Calculated properties

DFT-r2SCAN gives SnZnGeO5 (space group C2/c, no. 15) a cell parameter a of 7.640 Å, a cell length b of 8.367 Å, a cell length c of 7.481 Å, a theoretical density of 5.367 g cm⁻³, a mean nearest-neighbor separation of 1.822 Å and a lattice parameter β (conventional cell) of 119.4 °.